Simulation summary

crystal, system, method, remark, V 2p3/2 binding energy shift vs. gaseous VOCl3 (reference V bonded to O and 3 Cl) [eV], "ΔBE_i(V 2p3/2) vs. gas-phase VOCl3, V bonded to O and 3 Cl [eV]", final-state component of the V 2p3/2 core-level shift (CLS) vs. V bonded to O and 3 Cl in gas-phase VOCl3 [eV]
α-cristobalite SiO2(101) with 4.9 single silanols per nm², "V atom (in C6H18N3V; bonded to 3 N, and to O of the surface) of the adsorbed product of the step O-H* + V(NMe2)4 → O-V(NMe2)3* + HNMe2, coverage 0.61 per nm²", r²SCAN ΔSCF on r²SCAN+rVV10 geometries, not checked against measurements; the product may have lower forms; about the mean of a spin-split line; less sure for a transition metal in a compound, -4.32, -3.19, -1.13